Task: estimate the r2SCAN result for TlTh$_{2}$ (I4/mcm, tetragonal).
Answer: resistivity rise at 300 K 0.34 % per K, resistivity at 77 K 10 μΩ cm, resistivity of 8nm wire along best of three axes at 300 K 47 μΩ cm, current weighted mean free path at 300 K 4.4 nm, Drude lifetime at 300 K 9.5 fs and electronic thermal conductivity by Wiedemann Franz at 300 K 16 W/(m K)

Task: estimate the r2SCAN result for Mg$_{23}$La$_{6}$P (Fm$\bar{3}$m, cubic).
Answer: resistivity rise at 300 K 0.36 % per K, resistivity at 77 K 19 μΩ cm, current weighted mean free path at 300 K 4.0 nm, Drude lifetime at 300 K 9.4 fs, electronic thermal conductivity by Wiedemann Franz at 300 K 6.5 W/(m K) and plasma energy 2.2 eV

Q: What does PBEsol + SOC give for Zr$_{2}$HfN (Cmc2$_{1}$, orthorhombic)?
A: The resistivity rise at 300 K is 0.39 % per K, the resistivity at 77 K is 8.3 μΩ cm, the resistivity of 8nm wire along best of three axes at 300 K is 54 μΩ cm, the current weighted mean free path at 300 K is 3.6 nm, the Drude lifetime at 300 K is 12 fs and the electronic thermal conductivity by Wiedemann Franz at 300 K is 12 W/(m K).

Task: estimate the r2SCAN result for Sc$_{3}$Si$_{5}$ (P$\bar{6}$2m, hexagonal).
Answer: resistivity rise at 300 K 0.39 % per K, resistivity at 77 K 4.4 μΩ cm, resistivity of 8nm wire along best of three axes at 300 K 64 μΩ cm, current weighted mean free path at 300 K 5.6 nm, Drude lifetime at 300 K 9.8 fs and electronic thermal conductivity by Wiedemann Franz at 300 K 18 W/(m K)

Task: estimate the PBEsol + SOC result for AlZnIr$_{2}$ (P4/mmm, tetragonal).
Answer: resistivity rise at 300 K 0.36 % per K, resistivity at 77 K 0.75 μΩ cm, resistivity of 8nm wire along best of three axes at 300 K 16 μΩ cm, current weighted mean free path at 300 K 28 nm, Drude lifetime at 300 K 29 fs and electronic thermal conductivity by Wiedemann Franz at 300 K 170 W/(m K)

Task: estimate the r2SCAN result for Pd$_{6}$Sr$_{2}$As$_{3}$ (P$\bar{6}$2m, hexagonal).
Answer: resistivity rise at 300 K 0.35 % per K, resistivity at 77 K 5.1 μΩ cm, resistivity of 8nm wire along best of three axes at 300 K 42 μΩ cm, current weighted mean free path at 300 K 14 nm, Drude lifetime at 300 K 25 fs and electronic thermal conductivity by Wiedemann Franz at 300 K 27 W/(m K)

Q: What does r2SCAN give for CoCaSi (P4/nmm, tetragonal)?
A: The resistivity rise at 300 K is 0.38 % per K, the resistivity at 77 K is 3.0 μΩ cm, the resistivity of 8nm wire along best of three axes at 300 K is 32 μΩ cm, the current weighted mean free path at 300 K is 8.8 nm, the Drude lifetime at 300 K is 16 fs and the electronic thermal conductivity by Wiedemann Franz at 300 K is 36 W/(m K).

Q: What does r2SCAN give for D011 Al$_{3}$Ni?
A: The resistivity rise at 300 K is 0.39 % per K, the resistivity at 77 K is 1.5 μΩ cm, the resistivity of 8nm wire along best of three axes at 300 K is 27 μΩ cm, the current weighted mean free path at 300 K is 13 nm, the Drude lifetime at 300 K is 14 fs and the electronic thermal conductivity by Wiedemann Franz at 300 K is 53 W/(m K).

Q: What does r2SCAN give for oP10-CrB$_{4}$?
A: The resistivity rise at 300 K is 0.58 % per K, the resistivity at 77 K is 0.43 μΩ cm, the resistivity of 8nm wire along best of three axes at 300 K is 40 μΩ cm, the current weighted mean free path at 300 K is 33 nm, the Drude lifetime at 300 K is 66 fs and the electronic thermal conductivity by Wiedemann Franz at 300 K is 47 W/(m K).

Q: What does r2SCAN give for Zr$_{5}$Si$_{3}$N (P6$_{3}$/mcm, hexagonal)?
A: The resistivity rise at 300 K is 0.37 % per K, the resistivity at 77 K is 12 μΩ cm, the resistivity of 8nm wire along best of three axes at 300 K is 55 μΩ cm, the current weighted mean free path at 300 K is 3.9 nm, the Drude lifetime at 300 K is 9.6 fs and the electronic thermal conductivity by Wiedemann Franz at 300 K is 10 W/(m K).

Q: What does r2SCAN give for Rh4AlSi3 (R3)?
A: The resistivity rise at 300 K is 0.37 % per K, the resistivity at 77 K is 13 μΩ cm, the resistivity of 8nm wire along best of three axes at 300 K is 100 μΩ cm, the current weighted mean free path at 300 K is 1.8 nm, the Drude lifetime at 300 K is 5.6 fs and the electronic thermal conductivity by Wiedemann Franz at 300 K is 8.0 W/(m K).

Task: estimate the PBEsol + SOC result for ordered Ta$_{0.5}$Nb$_{0.5}$Mn (P4/mmm, tetragonal).
Answer: resistivity rise at 300 K 0.39 % per K, resistivity at 77 K 0.58 μΩ cm, resistivity of 8nm wire along best of three axes at 300 K 24 μΩ cm, current weighted mean free path at 300 K 31 nm, Drude lifetime at 300 K 41 fs and electronic thermal conductivity by Wiedemann Franz at 300 K 130 W/(m K)

Q: What does PBEsol + SOC give for Ir2B3 (P63/mmc)?
A: The resistivity rise at 300 K is 0.36 % per K, the resistivity at 77 K is 11 μΩ cm, the resistivity of 8nm wire along best of three axes at 300 K is 46 μΩ cm, the current weighted mean free path at 300 K is 3.1 nm, the Drude lifetime at 300 K is 5.5 fs and the electronic thermal conductivity by Wiedemann Franz at 300 K is 13 W/(m K).

Q: What does r2SCAN give for AgRhMg$_{4}$La$_{2}$ (Amm2, orthorhombic)?
A: The resistivity rise at 300 K is 0.35 % per K, the resistivity at 77 K is 9.5 μΩ cm, the resistivity of 8nm wire along best of three axes at 300 K is 42 μΩ cm, the current weighted mean free path at 300 K is 5.1 nm, the Drude lifetime at 300 K is 11 fs and the electronic thermal conductivity by Wiedemann Franz at 300 K is 15 W/(m K).

Q: What does r2SCAN give for InMg$_{2}$ (P$\bar{6}$2m, hexagonal)?
A: The resistivity rise at 300 K is 0.35 % per K, the resistivity at 77 K is 2.6 μΩ cm, the current weighted mean free path at 300 K is 12 nm, the Drude lifetime at 300 K is 9.7 fs, the electronic thermal conductivity by Wiedemann Franz at 300 K is 56 W/(m K) and the plasma energy is 6.2 eV.

Task: estimate the r2SCAN result for Zn$_{3}$Ru$_{2}$La$_{2}$ (C2/m, monoclinic).
Answer: resistivity rise at 300 K 0.34 % per K, resistivity at 77 K 19 μΩ cm, resistivity of 8nm wire along best of three axes at 300 K 57 μΩ cm, current weighted mean free path at 300 K 2.9 nm, Drude lifetime at 300 K 7.1 fs and electronic thermal conductivity by Wiedemann Franz at 300 K 8.4 W/(m K)